Simulation summary

At the HSE06@PBE level, monoclinic GeHf₂N₄ (space group P2₁/m, no. 11) shows a computed energy gap of 2.71 eV.